Computed values

monoclinic CdZnSnCaO₄ in Pm / SOGGA (remark: doubtful: the cell and its end members may not have kept one structure) / CaSnZn$_2$O$_4$–CaSnCd$_2$O$_4$ mixing energy (Pmm2 endmembers as reference): -39.71 meV atom⁻¹